DFT results

Formula & Symmetry & Case & Functional & Remark & Result \\
\hline
interstitial carbon near the 4H-SiC(1$\bar{1}$00)/SiO$_2$ interface & - & 0.6 Å into amorphous SiO$_2$ from interface 2, bonded to 1 O + 1 Si at charge +2 and to 3 Si at charge -2 & r2SCAN & one site in one model; one charge is only metastable; the same calculation in HSE06 missed its lab check & E$_t$ − E$_v$ (+2/+1), 4H-SiC -0.78 eV \\
the gas-phase ligand exchange Ta(CH3O)5 + SiH3N(CH3)2 → Ta(N(CH3)2)(CH3O)4 + SiH3OCH3 & - & - & collision-limit rate theory on r2SCAN-D4//ωB97X-D3(BJ) & not checked against measurements; no saddle was found, and the real rate may be far lower & log10 rate constant (upper bound, cm3 molecule-1 s-1, 100 °C, high-P limit) -11.3; log10 rate constant (upper bound, cm3 molecule-1 s-1, 200 °C, high-P limit) -11.0; log10 rate constant (upper bound, cm3 molecule-1 s-1, 300 °C, high-P limit) -10.8; log10 rate constant (upper bound, cm3 molecule-1 s-1, 400 °C, high-P limit) -10.7 \\
HfO$_2$ (amorphous, bare surface) & - & C atom (in C5H7O2; bonded to O and 2 C; one of 2 alike) of reacted acetylacetone (enol) (split into C5H7O2 (on Hf) and H (on O)), adsorbed at an areal density of 0.84/nm² & r2SCAN on r2SCAN+rVV10 geometries & one small patch, and a learned potential made the glass; other products may be lower; less sure, as electrons probably drifted into a level that the hole pulls down & Bader charge of C with the core hole (hole charge included) -0.39 e; Bader electrons gained by the adsorbate upon core-hole creation (overestimates the charge transfer) 0.22 \\
pristine Ru(0001) & - & surface Ru atom (bonded to 9 Ru, and to 2 C of the adsorbate; 0.1 Å above the adsorbate-free surface's top heavy atom) beside reacted Ru(EtCp)2 (rearranged), adsorbed at an areal density of 0.99/nm² & PBEsol ΔSCF on r2SCAN+rVV10 geometries & its lab check passed, but had no case like this; other products may be lower & Ru 3d5/2 binding energy (referenced to the Fermi level, calibrated to one measured line) 279.73 eV; Ru 3d5/2 core-level shift with respect to the substrate line -0.26 eV \\
amorphous GeSe2 & - & reaction Ge-Se + NH3 → Ge-NH2 + H-Se of one molecule with one Ge-Se bond, at one 2.4 Å bond picked for a low product, with the attacked Ge bonded to 4 Se, and the leaving Se to 1 Se and 1 Ge at an angle of 108° to the bond & r2SCAN on r2SCAN+rVV10 geometries & barely checked against measurements; a learned potential made the glass; probably about 0.2 eV too low, to judge by coupled cluster on molecules; the highest of 2 saddles; a higher saddle may lie on the way & ΔE‡ (relative to the separated gas molecule and glass) 0.76 eV; activation energy relative to the molecule's lowest-energy state next to the bond 0.26 eV \\
elementary step Co(CH$_3$N(CH$_2$)CH$_2$CH$_2$N(CH$_3$)CH$_3$)Cl$_2$* ⟶ CoCl$_2$* + CH$_3$N(CH$_2$)CH$_2$CH$_2$N(CH$_3$)CH$_3$* on Co/Si-terminated CoSi$_2$(110) & - & - & harmonic transition-state theory on r2SCAN+rVV10//rev-vdW-DF2 & the same calculation in rev-vdW-DF2 missed its lab check on barriers & 200 °C forward rate constant, log10(k/s⁻¹) 9.3; 300 °C forward rate constant, log10(k/s⁻¹) 10.2; 400 °C forward rate constant, log10(k/s⁻¹) 10.9; log10 k$_b$ (s⁻¹ per site, unit coverages) at 300 °C 10.6 \\
reaction Al(C2H5)* + H* → Al* + C2H6* on Al/Cu-terminated θ-CuAl2(101) & - & - & rev-vdW-DF2 & this method missed its lab check & E$_{act}$ vs. separately adsorbed reactants 1.49 eV \\
hafnium silicate & I4$_1$/amd, no. 141 & pair made of a Si vacancy and a P atom occupying a Si lattice site, spin-1/2 center with charge 0 and roughly C1 symmetry & PBEsol on HSE06 geometries & - & total spin population on the Hf atoms 0.01 electrons; total spin population on the O atoms 0.99 electrons; total spin population on the P atoms 0.00 electrons; total spin population on the Si atoms 0.00 electrons \\
4H-silicon carbide & - & pair made of the N interstitial and a S atom occupying a C lattice site, C_h site, net magnetic moment 1 μB at q = 0 and 0 μB at q = -1, not the lowest-energy form but a metastable one at q = 0 & r2SCAN & one charge is never the lowest (negative U); from an extrapolated curve; such barriers missed their lab check, and real ones can be far lower & classical electron-capture energy barrier from the crossing of the configuration-coordinate curves, initial charge 0 0.26 eV \\
interstitial In near the a-SiO$_2$/a-InGaZnO$_4$ interface (model 2) & - & depth of 0.6 Å in amorphous SiO$_2$ from interface 1, 6 O neighbor(s) in charge state +3, 6 O neighbor(s) in charge state +1 & HSE06 & one site in one model & total spin magnetic moment (q = +3) 0.00 μ_B; shortest interatomic distance from the In atom to a bonded neighbour, O, charge state +3 2.079 Å; Q(In) from IAO analysis, charge state +3 1.28 e \\
V_O near the a-La$_2$O$_3$/a-SiO$_2$ interface & - & 0.5 Å deep in the a-La$_2$O$_3$ layer measured from interface 1, bonded to 2 La and 1 Si & HSE06 & one site in one model; this method missed its lab check & isotropic 29Si hyperfine parameter at the most spin-polarized atom in charge state +1 -587.1 MHz \\
Cu(100), with half a layer of Cl in fourfold hollows (c(2×2)) & - & recoil ejection of Cu from the surface, kick along the outward normal to the Cu atom, which has 8 Cu-Cu and 2 Cu-Cl bonds to the surface and lies 1.66 Å below the highest atom, 1.01 nm² cell at 0 K, one trajectory after a recoil of 6.634 eV, the departing fragment being the kicked atoms with any ligands that hung on them, less any that have broken away & r2SCAN molecular dynamics & - & rise of the departing fragment at 102.3 fs 3.53 Å; rise of the departing fragment at 126.29 fs 4.03 Å; rise of the departing fragment at 155.21 fs 4.51 Å; rise of the departing fragment at 181.21 fs 5.04 Å \\
aqueous conversion of [Hf(C2H3O2)(OH)2(H2O)4]⁺ (distorted dodecahedral, singlet, ligand bound by 2 carboxyl O) to [Hf(C2H3O2)(OH)2(H2O)2]⁺ (octahedral, singlet, ligand bound by 2 carboxyl O) & - & balanced by liquid water; ligand, in any protonation state: acetate & PBE0-D3(BJ)/SMD//B3LYP-D4 with no outer waters & not checked against measurements & standard Gibbs free energy change at 25 °C -7.8 kJ mol⁻¹ \\
a-GaZnO (Ga:Zn = 1:5) & - & Zn atom (bonded to 4 O; 3.26 Å from the defect) at interstitial H (charge -1; as a hydroxyl; nearest metals Ga at 2.4 Å, Zn at 2.4 Å, Zn at 2.8 Å, Zn at 3.0 Å and Zn at 3.1 Å) & r2SCAN & such values missed their lab check; a learned potential made the glass; metals trap two of the electrons, and in HSE06 such forms are almost never as stable as charge +1; includes a lasting rearrangement of the glass & C_Q(⁶⁷Zn) 20.5 MHz; EFG asymmetry parameter η 0.26 \\
bixbyite indium oxide & - & Se atom occupying an O lattice site, charge state +4, Se relaxed off-center, resembling an interstitial–vacancy pair & HSE06 & - & smallest eigenvalue of the on-site force-constant matrix of Se 9.3 eV/Å²; on-site force constant of Se along the intermediate principal axis 25.9 eV/Å²; largest eigenvalue of the on-site force-constant matrix of Se 31.9 eV/Å² \\
HfZrO4 & Pc & La on Zr's site next to W on Hf's site, polar orthorhombic phase, Hf and Zr in alternate (001) planes, charge -3, spin 1, about C1 symmetry, nucleus: W with 6 O at 2.07 to 2.29 Å and 1 Zr at 2.85 Å, part of the defect and with the most spin & HSE06 & transition-metal guests' couplings missed their lab check; much of the isotropic part may be the PAW potential's error; the PAW potential made test molecules' isotropic parts too large; the orbital term is left out, and may be large; the isotropic part lacks core polarization; in a test radical the isotropic part was over 25% off the all-electron value & ¹⁸³W A-tensor principal component with the smallest absolute value -141 MHz; tungsten-183 principal hyperfine parameter (middle by magnitude) -146 MHz; largest-magnitude principal value of the ¹⁸³W hyperfine tensor -155 MHz \\
vanadium disilicide & P6$_2$22, no. 180 & boron trapped by the vanadium vacancy, B coordination: 4 Si + 3 V & r2SCAN+rVV10 on rescaled r2SCAN geometries & not checked against measurements & interstitial B–vacancy binding energy without zero-point correction (positive = attractive) 0.44 eV; E$_b$(B–vacancy) for interstitial B (positive = bound, incl. r²SCAN ZPE) 0.44 eV \\
single S atom on free-standing graphene, V6 pore, 6 rim C–F terminations (one F per rim atom) & - & - & transition-state theory on RPBE-D3(0) on r2SCAN+rVV10 geometries & not checked against measurements; the atom probably desorbs more easily than it passes; rough, by a factor of ten or more; no tunnelling & log10 k (k in s⁻¹) for crossing the sheet's penetration barrier at 25 °C, starting from the landing site -17.0; log10 k (k in s⁻¹) for crossing the sheet's penetration barrier at 400 °C, starting from the landing site -0.5 \\
reaction Ni(CH2CHCH2)2* → Ni(CH2CHCH2)* + CH2CHCH2* on Ni-terminated δ-Ni2Si(100) (axes b < a < c) precovered with 2.9 N(CH3)2 per nm² & - & lateral cell area: 1.05 nm² & harmonic transition-state theory on optB88-vdW//rev-vdW-DF2 & the same calculation in rev-vdW-DF2 missed its lab check on clean surfaces' barriers; the layer rearranges into a higher form than its reference, and a lower one may exist; DFT didn't follow the whole path; may be too fast, as any rise to the separated fragments isn't counted & decadic logarithm of the reactive sticking coefficient at 300 °C in the absence of blocking by the layer 0.0 \\
reaction Al(EtCp)(CH3)* → Al(EtCp)* + CH3* on Al-terminated Ni2Al3(10-11) & - & - & optB88-vdW//rev-vdW-DF2 & this method puts whole depositions too far uphill; an adsorbate's ring lies on the surface, and has nearly left its metal & energy change of the surface reaction, each species adsorbed on its own -0.37 eV \\
baddeleyite (zirconia) & - & pair made of a La atom occupying a Zr lattice site and a Ga atom occupying a Zr lattice site, charge -1, spin 1/2, about C1 symmetry, nucleus: O with 3 Zr at 2.06 to 2.14 Å, 2.71 Å from the atom with the most spin & DD-PBE0 on HSE06 geometries & this charge is never the stable one & ¹⁷O isotropic hyperfine coupling constant -4.59 MHz; ¹⁷O dipolar hyperfine coupling T (A∥ = a$_{iso}$ + 2T) -3.49 MHz; oxygen-17 quadrupole coupling constant (QCC) -0.54 MHz; spin-up minus spin-down electron count in the atom's Voronoi cell 0.019 electrons \\
one Hf adatom on free-standing monolayer 1H-MoS$_2$ carrying a columnar O double substitution of S & - & - & r2SCAN+rVV10 & this method missed its lab check; the atom pulls one of the sheet's from its place & adsorption energy at the most stable site, relative to the isolated atom (positive = bound) 5.25 eV; transition-state energy relative to the isolated atom, for passage through the sheet -2.15 eV; E$_f$ at the lowest-energy site (μ_Hf = bulk Hf) 1.44 eV; relative energy of the pass-through transition state (zero: Hf atom in its bulk) 4.54 eV; energy at the most stable site relative to an adatom on the pristine sheet -2.45 eV; energy of the penetration transition state referenced to the adatom on the pristine sheet 0.65 eV \\
N on O's site with added H near the interface of amorphous Al2O3 on β-Ga2O3(-201) & - & depth 1.1 Å in β-Ga$_2$O$_3$ (from interface 1) & TASK & one site in one model; the passivant doesn't stay bonded at the defect; includes a wider rearrangement of the stack; the same calculation in HSE06 missed its lab check & ε(+2/0) above the β-Ga$_2$O$_3$ valence band maximum 0.57 eV \\
reaction Hf(cyclo[CCHCHCHCH])Cl* → HfCl* + cyclo[CCHCHCHCH]* on Hf/N-terminated HfN(100) & - & - & rev-vdW-DF2 & this method puts whole depositions too far uphill & energy change of the surface reaction, each species adsorbed on its own 1.88 eV \\
AlN(10-10), with one NH2 on each top Al and one H on each top N & - & surface N atom (bonded to H and Al, and to W of the adsorbate; 0.2 Å above the adsorbate-free surface's top heavy atom) beside intact adsorbed WF6, coverage 1.08 per nm² & r2SCAN ΔSCF on r2SCAN+rVV10 geometries & its lab check passed, but had no case like this; at best metastable, as a reacted form is lower; a bond of the surface opens & BE(N 1s) relative to E$_{vac}$ of the surface prior to adsorption (single-line experimental calibration) 401.37 eV; N 1s core-level shift with respect to the substrate line 0.50 eV; N 1s BE shift from the substrate line (initial-state part only) 0.25 eV; final-state contribution to the N 1s core-level shift relative to the substrate peak 0.25 eV \\
ceria (CeO2) & Fm-3m & Ag on Ce's site & DD-RSH-CAM & a further charge may be stable & highest stable charge q 2 e; minimum stable charge state -3 e \\
incoming O atom adsorbed on Ir(111) with 6.8 CN per nm² already on the surface & - & lateral cell area: 1.03 nm² & optB88-vdW//rev-vdW-DF2 & the same calculation in rev-vdW-DF2 missed its lab check on clean surfaces; the layer rearranges into a higher form than its reference, and a lower one may exist; the search may have missed a lower arrangement of the layer & E$_f$ (vs. H$_2$O(g), H$_2$(g)) 0.97 eV; weakening of adsorption relative to the clean surface (positive if weaker) 0.57 eV \\
Al(CH$_3$)$_2$Cl* + CuCl* → Al(CH$_3$)$_2$Cl$_2$* + Cu* on Al/Cu-terminated η2-CuAl(001) (b < c < a setting) & - & - & harmonic transition-state theory on optB88-vdW//rev-vdW-DF2 & the same calculation in rev-vdW-DF2 missed its lab check on barriers & log10 k$_{fwd}$ (s⁻¹ per site, unit coverages) at 200 °C 3.0; log10 k$_{fwd}$ (s⁻¹ per site, unit coverages) at 300 °C 4.6; log10 k$_{fwd}$ (s⁻¹ per site, unit coverages) at 400 °C 5.7; log10 k$_b$ (s⁻¹ per site, unit coverages) at 300 °C 6.2 \\
polar tetragonal (P4mm) BaTiO$_3$(001) slab between the (001) faces of two short-circuited platinum electrodes & - & 17 cation planes thick, ending in TiO2, fcc Pt strained to fit the film, abrupt single-domain model, with Sn in place of all the outermost cations at its top interface, polarized toward the top interface, reached by spontaneous reversal from the opposite polarity & LDA on r2SCAN+rVV10 geometries & not checked against measurements; carriers spilled into the film in r2SCAN+rVV10, so barriers and fields reflect a pinned band edge, not the interface in the reference capacitor & shift of the top interface's electron barrier from the stoichiometric interface's (with the stoichiometric capacitor polarized the opposite way) 1.05 eV \\
a-GeSe & - & reaction Ge-Ge + HCl → Ge-Cl + H-Ge of one molecule with one Ge-Ge bond, at one 2.52 Å bond picked as typical, with the attacked Ge bonded to 4 Ge, and the leaving Ge to 2 Se and 2 Ge at angles of 85°, 114° and 120° to the bond & r2SCAN on r2SCAN+rVV10 geometries & barely checked against measurements; a learned potential made the glass; other bonds change too; probably about 0.2 eV too low, to judge by coupled cluster on molecules & ΔE‡ (relative to the separated gas molecule and glass) 2.18 eV; activation energy relative to the molecule's lowest-energy state next to the bond 1.35 eV \\
aqueous cleavage of the Sn-O bond of Sn(OH)3-OSn(OH)2CH3 (a cluster model of a tin-oxo resist) by HF with H3O⁺ & - & 3 extra explicit H2O, [preassociated etchant] = 1 M, via initial coordination of the entering group to the metal & PBE0-D3(BJ)/SMD//B3LYP-D4 & this method missed its lab check; the metal has fewer neighbors than in many solids, so may react far more easily than its film; the metal may hold too few waters; ωB97M-V's barriers on metals are below measured ones; forms with a further bridge, which can be much lower, were left out & free energy of activation ΔG$_{act}$ (25 °C, max. rise from reactants or any prior minimum) 37.6 kJ mol⁻¹; base-10 logarithm of the per-bond Eyring rate in s⁻¹ at 25 °C and a pre-associated etchant concentration of 1 mol L⁻¹ 6.2 \\
adsorbate-free wurtzite-structure ZnO(10$\bar{1}$0) & - & ordered monolayer of the thiol C11H24OS (R-SH → RS* + H*, R = 11-hydroxyundecyl, H* on a surface anion), 2.98 molecules per square nanometre, with 1 in the computational cell & rev-vdW-DF2 & this kind of calculation missed its lab check; such tilts were far too large & chain tilt angle from the surface normal 60 deg \\